Simulation summary

trigonal In2BAs3 [P3m1], Ga dopant on an In site (site 4 of 4), sublattice concentration 1/16 by r2SCAN+rVV10 -> substitution energy E_sub -0.4 eV
α-As2Te3 [C2/m], Fe substituting for As (6-fold site), 1 in 12 by r2SCAN+rVV10 -> substitution energy E_sub 0.3 eV
trigonal Sn2GeS2Se4 [P3m1], Bi dopant on a Sn site (next to 3 S and 3 Se), sublattice concentration 1/8 by PET-OMat-S+D3(BJ) (machine-learned potential) -> substitution energy E_sub 1.1 eV
Li2Cu2TeO6 [C2/m], Hg substituting for Li, 1 in 8 by DFT-r2SCAN -> substitution energy E_sub 4.9 eV
WGe2 [I4/mmm], Zr substituting for W, 1 in 9 by r2SCAN+rVV10 -> substitution energy E_sub -1.4 eV
ThCr2Si2-type NpCo2Si2, Ge dopant on a Si site, sublattice concentration 1/10 by DFT-PBEsol (remark: not the ground state) -> substitution energy E_sub 0.6 eV
NiCuSn2 [P-3m1], In substituting for Sn, 1 in 18 by DFT (LDA) (remark: doubtful: it includes the strain energy of another functional's geometry) -> substitution energy E_sub 0.1 eV
Ta2S, Cl dopant on a S site in a sheet, sublattice concentration 1/8 by DFT-PBEsol -> substitution energy E_sub 0.8 eV
rhombohedral Mg2RhBiO6 [R3], Ti dopant on a Rh site, sublattice concentration 1/4 by DFT-r2SCAN -> substitution energy E_sub -7.0 eV
hcp Ag [P63/mmc], Ta at a substitutional site, sublattice concentration 1/36 by MACE-MPA-0 (machine-learned potential) -> substitution energy E_sub 2.0 eV
triclinic In5AlAs4Sb2 [P1], Se dopant on a Sb site (next to 1 Al and 3 In), sublattice concentration 1/4 by DFT-r2SCAN (remark: doubtful) -> substitution energy E_sub -0.4 eV
orthorhombic Zr4RuN2 [Cmcm], Sc dopant on a Zr site (next to 2 N and 2 Ru), sublattice concentration 1/16 by DFT-HSE06 -> substitution energy E_sub 0.2 eV
hexagonal Sc3ZnN2 [P63/mmc], In dopant on a Zn site, sublattice concentration 1/8 by DFT-PBEsol -> substitution energy E_sub -0.9 eV
cubic MoPtNi4 [F-43m], Zn dopant on a Ni site, sublattice concentration 1/16 by r2SCAN+rVV10 -> substitution energy E_sub -0.1 eV
hexagonal V4AuC2S [P-6m2], Ni dopant on a vanadium site (site 2 of 2), sublattice concentration 1/16 by DFT-HSE06 -> substitution energy E_sub 1.8 eV
tetragonal Cu3AsS4, N dopant on a S site, sublattice concentration 1/16 by DFT-PBEsol -> substitution energy E_sub 1.7 eV
YScIn2N4 [C2/m], Lu substituting for Sc, 1 in 4 by DFT-HSE06 -> substitution energy E_sub 0.2 eV
rock salt InP, Ca dopant on an In site, sublattice concentration 1/16 by PET-OMAD-S (machine-learned potential) -> substitution energy E_sub -1.7 eV
L21 CeCu2In, Ag dopant on a Cu site, sublattice concentration 1/16 by DFT-PBEsol -> substitution energy E_sub 0.1 eV
triclinic Cd3Hg2ZnTe6 [P1], Bi dopant on a Te site (site 6 of 6), sublattice concentration 1/18 by DFT-PBEsol -> substitution energy E_sub 1.7 eV
cubic Y3AlO [Pm-3m], Lu dopant on an Y site, sublattice concentration 1/24 by DFT-HSE06 -> substitution energy E_sub 0.2 eV
triclinic ordered Ta0.5Nb1.5O5 [P1], F dopant on an O site (site 2 of 10), sublattice concentration 1/20 by r2SCAN+D3(BJ) -> substitution energy E_sub -0.7 eV
monoclinic Ta7Mo [P2/m], Nb dopant on a Ta site (site 2 of 4), sublattice concentration 1/28 by DFT-r2SCAN -> substitution energy E_sub 0.0 eV
monoclinic NaVO2F2 [P21], K dopant on a Na site, sublattice concentration 1/4 by r2SCAN+rVV10 -> substitution energy E_sub 0.0 eV
tetragonal La2Ir4CuP3 [P-4m2], Lu dopant on a La site, sublattice concentration 1/6 by DFT-PBEsol -> substitution energy E_sub 0.3 eV
β-ZnP2 [P21/c], Au substituting for P (site 4 of 4), 1 in 16 by DFT-r2SCAN -> substitution energy E_sub 1.7 eV
InNiBi [F-43m], Al substituting for Ni, 1 in 8 by DFT-r2SCAN -> substitution energy E_sub 0.8 eV
cubic Ir7Ga [Fm-3m], Hg dopant on a Ga site, sublattice concentration 1/4 by DFT-PBEsol -> substitution energy E_sub 2.5 eV
orthorhombic perovskite CaTiO3, Bi dopant on a Ti site, sublattice concentration 1/8 by DFT-PBEsol (remark: doubtful) -> substitution energy E_sub 8.0 eV
orthorhombic Ca2SnO4 [Pbam], Ag dopant on a Ca site, sublattice concentration 1/8 by PET-OMat-S (machine-learned potential) -> substitution energy E_sub 6.5 eV
La4BiAs2 [P21/m], Pb substituting for As, 1 in 8 by DFT-HSE06 -> substitution energy E_sub 2.4 eV
tetragonal YZr4N4 [I4/m], P dopant on a N site, sublattice concentration 1/16 by DFT-r2SCAN -> substitution energy E_sub 2.4 eV